Calculated properties

SnPtRh2 [P4/mmm] by rev-vdW-DF2 => average DOS within approximately ±0.4 eV of the Fermi level 0.854 states/eV per atom
PoSe [P4/mmm] by PBEsol (remark: doubtful: the cell and its end members may not have kept one structure) => ΔH_mix from the Pm-3m end members Po and Se -10.27 meV/atom
AlGaPSb [Cm] by PBEsol (remark: doubtful: the gap is so narrow that the bands may be inverted) => electron band mass 0.21 m_0
GaIn2Te2Se(1 0 0) [I4mm], film thickness 8.4 Å by HSE06 (remark: doubtful: it includes the strain energy of another functional's geometry) => surface energy σ 0.1 J/m²
AlPd14Nb [P4/mmm], neutral O interstitial defect, 32 atoms/cell by PBEsol => average DOS within approximately ±0.4 eV of the Fermi level 0.967 states/eV per atom
GaPtV(1 0 0) [I4mm], film thickness 9.7 Å by HSE06 => electron work function 4.3 eV
Ti2WC2Si [P63/mmc], Sb atom occupying a Si lattice site, 1 out of 8 by r²SCAN => ΔE_sub 0.6 eV
Al3AgLa12 [P4/mmm], neutral missing La atom (site 2 of 5), 32 atoms/cell by r2SCAN+rVV10+SOC => average DOS within approximately ±0.4 eV of the Fermi level 1.221 states/eV per atom
Al9Cu2Ir [P4/mmm], neutral missing Al atom (site 1 of 4), 48 atoms/cell by r²SCAN => average outward displacement of the defect's nearest neighbors -0.056 Å, max. displacement of host atoms 0.270 Å
Al3GaCo4 [Pmmm], neutral missing Co atom (next to 4 Al and 4 Ga), 32-atom host supercell, chemical potentials taken from the elemental phases by AM05 (remark: doubtful: it includes the strain energy of another functional's geometry) => defect formation enthalpy ΔH_f 0.9 eV
Ag2Mg4Ca [P42/mnm] by HSE03 => average DOS within approximately ±0.4 eV of the Fermi level 0.342 states/eV per atom
SnCuZr [P31m], neutral missing Sn atom (6-fold site), 27 atoms/cell by HISS => average DOS within approximately ±0.4 eV of the Fermi level 0.354 states/eV per atom
W4YO12 [I4/mmm], neutral H interstitial defect, 34 atoms/cell by HSE06 (remark: doubtful: a missing or small moment may come from starting with too little spin, or none) => average DOS within approximately ±0.4 eV of the Fermi level 0.225 states/eV per atom
PbSe(10-10) [P63/mmc], film thickness 3.6 Å by LDA => electron work function 4.7 eV
Bi2Ge3O9 [P63/m], Ru substituting for Ge, 1 in 6 by r2SCAN+rVV10 => cell length a 6.949 Å, unit-cell parameter c 9.822 Å, average distance from the dopant site to its 4 nearest neighbors 1.888 Å, volumetric strain based on volume per atom -1.341 %
Ni2Fe(1 1 0) [I4/mmm], film thickness 7.0 Å by PBEsol => surface energy σ 2.7 J/m²